First-principles data

transition-state theory on r²SCAN+rVV10 run on bare TaN(100) (cubic, distorted), reaction Hf(NO3)4 → HfN2O7* + NO2* + NO3* (in which further bonds part too), 1.54 nm² cell, gas at 10 Pa (remark: this method missed its lab check on sticking probabilities; a lower, reacted state exists; a structure isn't fully relaxed; an upper limit; its electronic state is in doubt; no saddle was found; other bonds change too; the ideal slab's distortion is peculiar to this cell) finished: log10 of the net rate per site in s⁻¹ at 150 °C, ignoring competing reactions = 4.1, log10 of the net rate per site in s⁻¹ at 250 °C, ignoring competing reactions = 4.0, log10 of the net rate per site in s⁻¹ at 350 °C, ignoring competing reactions = 4.0, log10 of the net rate per site in s⁻¹ at 450 °C, ignoring competing reactions = 4.0
rev-vdW-DF2//r²SCAN+rVV10 run on unpassivated a-HfO2 slab without adsorbates, reaction [C6H7N]* + HfCl4 → [C6H7N]·HfCl4* at a full inhibitor layer of aniline (bound by aniline → C6H6N* + H*; 1.7 per nm²), 1.19 nm² cell (remark: not checked against measurements; one patch of a glass that a learned potential made) finished: E(adsorbed products) − E(separated reactants) = -1.41 eV, net reaction energy with reactants and products at infinite separation = 1.04 eV